Calculated properties

formula	space group	case	theory	remark	result
HfTi3	Imm2	-	GGA-PBE	doubtful: it includes the strain energy of another functional's geometry	mixing enthalpy (reference states: Hf and Ti, both in space group P63/mmc) 34.62 meV/atom
HfTiNi2Sn2	Pmn21	-	r²SCAN	doubtful	CBM effective mass 0.66 mₑ
Si2N2O	Cmc21	(110) surface, 4.7 Å film	DFT-LDA	-	avg. NN distance rNN 1.630 angstrom; geometric slab thickness excluding atomic radii 3.074 angstrom; min. internuclear distance 1.601 angstrom
Al8AsP3Sb4	I-4m2	-	PET-MAD-S 1.6 (machine-learned potential)	-	bulk elastic modulus 62 GPa
(001) MoSi6W2 surface	C222	13.3 Å film	vdW-DF	-	work function 4.2 eV
Ba2NbO6Sc	P4/mmm	-	MACE-MPA-0 (machine-learned potential)	-	atomic volume 15 Å3/atom
(101) As2Fe2Sr surface	I4/mmm	11.3 Å film	GGA-PBEsol	doubtful	work function 4.4 eV
Na4Li2MnCl8	I4/mmm	-	r2SCANh	-	computed largest energy gap near the Fermi level 5.196 eV; computed energy gap between occupied and unoccupied states 5.196 eV; maximum local spin moment 4.501 μ_B
BaCClHf	R3m	V_C (q = 0), 28-atom cell, from the pure elements	GGA-PBE	-	formation energy 2.7 eV
(11-20) wurtzite CSn surface	P63mc	7.1 Å film, hydrogen-capped	GGA-PBE	-	valence band maximum below the vacuum level 4.8 eV
Ga3Al3As4P2	P1	-	revPBE+D3(BJ)	-	computed E_gap 1.5 eV
F10MgV2Zn	C2	-	DFT-LDA	-	maximum local spin moment 1.712 μ_B